When WC (P-6m2) is measured, a = 2.906, c = 2.836 Å (298 K, grains in Co-bonded hard alloy, nitrided, X-ray diffraction) and the density is 15.8 g/cm³ (hexagonal, X-ray density). When hexagonal WC is calculated with DFT (PBE), the a is 2.920 Å, the lattice constant c is 2.846 Å, the volumetric mass density is 15.47 g/cm³, the mean nearest-neighbour distance is 2.206 Å and the smallest interatomic separation is 2.206 Å.